Crystal & Space group & Method & Remark & Result & experiment \\
\hline
WZ indium arsenide & - & DFT (PBEsol) & doubtful & elastic stiffness coefficient c$_{44}$ 20.95 GPa; ν (Hill average) 0.312; empirically predicted hardness H$_{V}$ 3.690 GPa; v$_{L}$ (polycrystal) 3.989 km/s; isotropic aggregate V$_{S}$ 2.086 km/s; Debye characteristic temperature from elastic data 228.7 K & InAs (F-43m): Poisson's ratio 0.3, longitudinal speed of sound 4.2 km/s, transverse speed of sound 2.35 km/s; InAs (sphalerite, F-43m): Vickers hardness 3.3 GPa, Debye temperature 249 K (0 K) \\
BiSbSe3 & R3m & SevenNet-l3i5+D3(BJ) (machine-learned potential) & - & elastic stiffness coefficient c$_{44}$ 23.92 GPa & - \\